First-principles data

A C atom (bonded to 3 H and N; C-N 1.46 Å) of intact adsorbed Hf(NEtMe)4 on Ru(0001) with one hcp-bound O atom per four top-layer Ru atoms (2×2 periodicity) (surface coverage 0.57 nm⁻²) was studied in r2SCAN ΔSCF on r2SCAN+rVV10 geometries (remark: its lab check passed, but had no case like this; the hole is probably overscreened in this small cell; a charge-transfer final state, so the main line may lie higher), where its binding energy of the C 1s photoemission line (zero at the Fermi level, calibrated using one measured line) equals 286.31 eV.
A C atom (in a molecule with no bond to the surface; bonded to 3 H and N; one of 4 alike) of intact adsorbed Mo(NtBu)2(NMe2)2 on (101)-oriented α-cristobalite SiO$_{2}$ with a single-silanol surface concentration of 4.9 × 10¹⁴ cm⁻² (surface coverage 0.61 nm⁻²) was studied in PBEsol ΔSCF on r2SCAN+rVV10 geometries (remark: its lab check passed, but had no case like this), where its C 1s binding energy (referenced to the vacuum level of the adsorbate-free surface, calibrated to one measured line) equals 291.17 eV.
Within HSE06 ΔSCF on r2SCAN+rVV10 geometries, a C atom (in C10H24N3W; bonded to N and 3 C; one of 2 alike) of reacted W(NtBu)2(NMe2)2 (split into C10H24N3W (on Al and N) and C2H6N (on Al)) on bare (10$\bar{1}$0) face of AlN (surface coverage 0.59 nm⁻²) (remark: its lab check passed, but had no case like this; other products may be lower) is found to have a C 1s binding energy (referenced to the vacuum level of the adsorbate-free surface, calibrated to one measured line) of 291.30 eV.